Q: What does r2SCAN with spin–orbit coupling give for D023 hafnium trialuminide (remark: The undoped crystal's own electrons and holes change the coefficient by 10 μV/K or more up to 10²¹ per cm³ at 300 K, up to 10²¹ at 600 K and up to 10²¹ at 900 K, and the second set's often at heavier doping and lower temperature too. Those values, of which some even have their sign reversed, hang on the overlap, and on giving electrons and holes the same relaxation time)?
A: The intrinsic σ/τ along the a axis at 300 K is 510 ×10¹⁸ per Ω m s, the intrinsic σ/τ along the a axis at 600 K is 510 ×10¹⁸ per Ω m s, the intrinsic σ/τ along the a axis at 900 K is 510 ×10¹⁸ per Ω m s, the conductivity-to-relaxation-time ratio (undoped, c direction, 300 K) is 270 ×10¹⁸ per Ω m s, the conductivity-to-relaxation-time ratio (undoped, c direction, 600 K) is 270 ×10¹⁸ per Ω m s and the conductivity-to-relaxation-time ratio (undoped, c direction, 900 K) is 270 ×10¹⁸ per Ω m s.

Task: estimate the r2SCAN with spin–orbit coupling result for orthorhombic CaMg2CrN4 (Pmn2_1).
Answer: intrinsic σ/τ along the a axis at 900 K 0.00010 ×10¹⁸ per Ω m s, intrinsic electrical conductivity in the b direction divided by the relaxation time at 900 K 4.6e-05 ×10¹⁸ per Ω m s and conductivity-to-relaxation-time ratio (undoped, c direction, 900 K) 7.8e-05 ×10¹⁸ per Ω m s